First-principles data

- AlN (F4̄3m), (110) surface, 6.2 Å thick: PBEsol+D3 ionization energy 5.8 eV; vs measured: AlN (P63mc): ionisation energy 9.5 eV (air-exposed epitaxial film, unchanged after sputter and anneal, synchrotron ARUPS)
- Al₂PAs (R3m), (112̄0) surface, 7.9 Å thick: PBEsol ionization energy 5.6 eV
- BN (P6̄m2), atomically thin sheet, 1-layer: PBEsol ionization energy 5.9 eV
- GaAl₄P₂Sb₃ (R3m), (112̄0) surface, 4.2 Å thick: PBEsol ionization energy 5.3 eV
- Li₄SrP₂ (R3̄m), (101̄0) surface, 6.1 Å thick: PBE0@PBE ionization energy 3.8 eV
- As2Se3 (P21/c), sheet, 2 layers: PBE+D3(BJ) ionization energy 5.1 eV
- quartz (SiO₂) (P3₂21), (101̄0) surface, 11.4 Å thick: WC ionization energy 7.4 eV; vs measured: SiO2 (amorphous): ionisation energy 9.4 eV
- PtS₂ (P3̄m1), atomically thin sheet, 2 ML: LDA ionization energy 5.4 eV
- InGaNAs, film, in (112̄0) orientation,, thickness: approx. 7 Å, indexing: ordered cell: LDA ionization energy 4.7 eV
- BiInI₂Br₄ (P1), atomically thin sheet, 1-layer: PBE0@PBE ionization energy 7.8 eV
- WPCl, atomically thin sheet: HSE06 (remark: doubtful) ionization energy 6.9 eV
- W₂MoS₄Se₂, atomically thin sheet: HSE06@PBE ionization energy 5.7 eV
- HfSiC₂ (R3m), (112̄0) surface, 9.9 Å thick: WC ionization energy 3.5 eV
- InAlN₂ (I4̄2d), (110) surface, 10.0 Å thick: r2SCAN+D3(BJ) ionization energy 5.5 eV
- HfSeS (Cm), sheet, 2 layers: LDA ionization energy 6.1 eV
- β-NaFeO2-type MgSiN₂, (010) surface, 6.5 Å thick: rev-vdW-DF2 ionization energy 5.7 eV